Simulation summary

- a-InGaZnO4 at a low density of 5.53 g/cm³, O atom (bonded to 1 Ga and 2 Zn; 2.27 Å from the defect) at an O vacancy with one H 4.3 Å away (charge +1; as H on metal; the missing O was bonded to 3 Ga and 1 Zn; the metals nearest to the vacant site are Ga at 2.1 Å, Zn at 2.2 Å, Ga at 2.4 Å, Ga at 2.5 Å and Ga at 3.1 Å): LAK on r2SCAN geometries (remark: such values missed their lab check; a learned potential made the glass; the structure isn't a minimum in HSE06) ¹⁷O quadrupole coupling C_Q (eQV_zz/h) 4.40 MHz
- Ni adatom on Ni/Si-terminated δ-Ni2Si(101), bulk-truncated surface, most stable termination: PBEsol + transition-state theory with r2SCAN vibrations (remark: the same calculation in r2SCAN missed its lab check on pure metals' adatoms; uses lower magnetic states in which it wasn't relaxed) log₁₀(D∥ / cm² s⁻¹) of the defect at 300 °C, parallel to [010] -8.8, log10 of the surface diffusion coefficient for mass transport times layer thickness, δD_s in cm³/s, at 100 °C along [010] for the stoichiometric crystal -28.6, log10 of the surface diffusion coefficient for mass transport times layer thickness, δD_s in cm³/s, at 300 °C along [010] for the stoichiometric crystal -22.4, log10 of the surface diffusion coefficient for mass transport times layer thickness, δD_s in cm³/s, at 400 °C along [010] for the stoichiometric crystal -20.6
- 3C-CSi in F-43m, cubic, hydrogen interstitial defect, M_tot = 1 μ_B at q = 0, M_tot = 0 μ_B at q = -1, metastable state at q = 0: HISS + one-dimensional multiphonon theory with HSE06 coupling (remark: one charge is never the lowest (negative U); from an extrapolated curve; other routes probably dominate; such values missed their lab check badly, and real capture can be far faster) hole-capture cross section of the -1 charge state at 300 K, direct multiphonon process 2.2e-21 cm²
- a-InGaZnO (In:Ga:Zn = 1:1:4), O atom (bonded to 1 Ga and 3 Zn; 2.69 Å from the defect) at an O vacancy holding one H (charge +1; as H on metal; the missing O was bonded to 2 Ga and 2 Zn; nearest metals Ga at 1.8 Å, Ga at 1.9 Å, Zn at 2.5 Å, Zn at 2.7 Å and Zn at 3.3 Å): LAK on r2SCAN geometries (remark: such values missed their lab check; a learned potential made the glass; includes a lasting rearrangement of the glass) ¹⁷O quadrupole coupling C_Q (eQV_zz/h) -1.68 MHz
- monoclinic O2Zr in P21/c, monoclinic, tungsten incorporated on the zirconium sublattice, charge -1, spin 3/2, about C1 symmetry, nucleus: W with 6 O at 2.03 to 2.23 Å, part of the defect and with the most spin: PBEsol on HSE06 geometries Voronoi atomic spin population ρ 1.987 electrons
- hexagonal Hf in P63/mmc, hexagonal, chromium substitutional: PBEsol on r2SCAN geometries (remark: not checked against measurements) solution energy of Cr relative to bulk Cr 1.32 eV
- CdTe (F-43m) with Al on 6.25% of the Cd sites (9.0×10²⁰ cm⁻³), periodic array of neutral dopants, at the undoped r2SCAN+rVV10 lattice, no spin-orbit coupling: LAK on r2SCAN geometries (remark: the same calculation in HSE06 missed its lab check; the sampled k-points may miss some valleys) blue shift of the absorption edge of the undoped host at the same electron concentration in jellium 1.199 eV, m*e,opt of the undoped host at matched carrier density with jellium compensation 0.363 m_0, unscreened plasma energy ħω_p of the undoped host at the same electron density in jellium 1.85 eV
- cubic diamond (C), magnesium–sulfur defect pair (Mg_{C}–S_{C}), charge -1, spin 1/2, about Cs symmetry, nucleus: Mg with 9 C at 1.80 to 2.34 Å and 1 S at 2.12 Å, part of the defect, 2.12 Å from the atom with the most spin: r2SCAN on HSE06 geometries (remark: this charge is never the stable one; probably depends on the cell's size; the isotropic part lacks core polarization) isotropic hyperfine constant a(²⁵Mg) 0.30 MHz, b(²⁵Mg) = (A∥ − a)/2 -0.10 MHz
- α-cristobalite SiO2(101) surface with 4.9 single silanol groups per nm², C atom (in C8H17FeN2; bonded to H, N and 2 C; one of 2 alike) of the adsorbed product of the step O-H* + Fe(iPr-amd)2 → O-Fe(iPr-amd)* + HiPr-amd (iPr-amd = N,N'-diisopropylacetamidinato), surface concentration Γ = 0.61 nm⁻²: r2SCAN on r2SCAN+rVV10 geometries (remark: the product may have lower forms; less sure, as electrons probably drifted into a level that the hole pulls down) atoms-in-molecules (AIM) charge on C with the core vacancy present and its charge counted -0.72 e, increase in the adsorbate's Bader electron population with the core hole (an overestimate of the charge transfer) 0.09
- α-AlF3(01-12) at its sixfold-coordinated site, reaction Al(C2H5)2* + F* + Zn(C2H5)2(g) → Al(C2H5)3* + ZnF(C2H5)(g) at a top Al atom (originally bonded to 6 F), simulation cell with a 1.92 nm² cross-section parallel to the surface: r2SCAN+rVV10 (remark: not checked against measurements; a state may be metastable) reaction energy for uptake of the ligand 2.03 eV
- a-ZrSiO4, reaction Si-O + H2 → Si-H + H-O of one molecule with one Si-O bond, single site picked for low TS energy, d(Si–O) = 1.61 Å, attacked Si coordination 4 O, leaving O coordination 1 Si + 1 Zr, ∠Si–O–Zr = 126°: r2SCAN on r2SCAN+rVV10 geometries (remark: not checked against measurements; a learned potential made the glass; the search is unsure in glasses with a metal) initial-state energy (molecule next to the bond) referenced to the free gas and the bare glass 0.09 eV
- gas-phase abstraction Rh(cod)Cp + Br → Rh(cyclo[CH2CH2CHCHCH2CHCHCH])Cp + HBr, cod: 1,5-cyclooctadiene: ωB97X-D3(BJ) q_Rh (Hirshfeld, product 1) 0.35 e, Br-H distance (new bond, second product) 1.42 Å, Mayer bond order of the second product's new bromine–hydrogen bond 0.99, q_Hirshfeld(Br) in product 2 -0.10 e
- Si(111), with one Cl on each top Si atom, O atom (in O2Ru; bonded to Ru) of reacted RuO4 (split into ClO2Ru (with Cl from the slab, on Si) and 2 × O (on Si)), coverage 0.87 per nm²: r2SCAN on r2SCAN+rVV10 geometries (remark: other products may be lower; less sure, as electrons probably drifted into a level that the hole pulls down) atoms-in-molecules (AIM) charge on O with the core vacancy present and its charge counted -0.38 e, increase in the adsorbate's Bader electron population with the core hole (an overestimate of the charge transfer) 0.78
- (Dy, Ta) co-doped TiO2 in the α-PbO2 structure (1 Dy and 1 Ta on Ti sites per 16 f.u.), lowest in energy of the arrangements tried, cell shape and volume relaxed, space group P1: HSE06 on r2SCAN+rVV10 geometries (remark: not checked against measurements; the α-PbO2-type cell's phonons weren't tested; 4f levels left out) calculated band-gap energy 4.35 eV
- reactant complex of the gas-phase oxidative addition Ru(Me-amd)2(CO) + N2H4 → Ru(Me-amd)2(NH2)2(CO), singlet; Me-amd: N,N'-dimethylacetamidinate: ωB97X-D3(BJ) S − S(separated reactants) at 298 K and 1 bar -182.7 J/(mol K), sum of Hirshfeld atomic charges Σq over the fragment from reactant 1 -0.17 e
- a-SiO2/a-InGaZnO4 stack (model 2), O atom (bonded to 1 Zn at 1.90 Å, 1 Mg at 1.96 Å and 1 In at 2.07 Å; bonded to the added Mg; 2.1 Å into the amorphous InGaZnO4 from the interface) at Mg on Ga's site with added H (charge 0; 3.3 Å into the amorphous InGaZnO4 from the interface) in a stack: HSE06 (remark: one small model of the interface) ground-state O partial charge from intrinsic atomic orbitals -1.19 e